At the RPA@r2SCAN level, ordered Ga0.5Al0.5P (R3m) shows a ΔE relative to P-4m2 of -2.87 meV/atom.